Simulation summary

monoclinic N1 O3 Ta1 Ti1 (P21) | r2SCANh | computed Eg^dir 3.48 eV | computed fundamental gap including spin–orbit effects 3.35 eV | mass per unit volume 7.93 g/cm^3 | energy above the convex hull of competing phases 54 meV per atom
trigonal Ge2 O6 Zr1 (P-31m) | r²SCAN | ε_elec from r2SCAN 4.28
orthorhombic Bi1 Hf2 Ir1 Pt1 Sn1 (Pmm2) | Meep, on r2SCAN with the gap of HSE06 | wire-grid polarisation extinction ratio for 365 nm light 53.4 dB | transmittance of the wire-grid polariser at a wavelength of 365 nm 55 %
Rh2O3(II)-type indium(III) oxide | r²SCAN | Fröhlich coupling constant for electrons 0.87 | Fröhlich polaron binding energy for electrons 56.6 meV | Fröhlich polaron mass for electrons 0.208 m_e | average energy of the polar LO modes 65 meV | ε∞ (polaron model input) 4.68 | static dielectric constant ε0 in the Fröhlich polaron model 13.5
orthorhombic Gd1 O6 Ti2 Tl1 (Pmc21) | r²SCAN | atomic volume 12.1 Å3/atom
La2SnS4 (I-42d) | r2SCAN+rVV10 | formation enthalpy -1.91 eV/atom
rhombohedral Ge1 Sc2 Se4 (R-3m) | TASK | computed Eg,dir^TASK − Eg,fund^TASK 0.16 eV
rhombohedral In3 Li3 Ni4 Pb1 Zr4 (R3m), temperature: 300, bands: hse06, carriers: electrons, doping: 19 | perturbation theory (r2SCAN) | AMSET input high-frequency relative permittivity 22.3